[r2SCAN+rVV10 with PBEsol's Born charges and ε∞] (001) superlattice composed of the perovskites SrTiO₃ and CaZrO₃, 1 and 1 cation planes in turn, stress-free, space group Pc, pseudocubic axes a ≤ b, single domain at 0 K and fixed strain (remark: this method missed its lab check; the cell is polar, so this may be a frozen ferroelectric's response; omits the quantum motion that keeps real SrTiO3 non-polar): mean static permittivity = 51.5, static permittivity normal to the layers = 65.6, static permittivity along a = 44.4, static permittivity along b = 44.4, static permittivity along c = 65.7
[DFT (r2SCAN)] α-quartz SiO₂ [#154], Mg-vacancy pair (Mg(Si)–v(O)), lowest-energy structure taken separately for each charge (remark: its two charges lie on unlike sites or axes; not checked against measurements): transition level above valence band (-1/-2) = 4.46 eV, pressure coefficient of the transition level's height above the valence band (-1/-2) = -30 meV/GPa, pressure coefficient of the transition level's depth below the conduction band (-1/-2) = 124 meV/GPa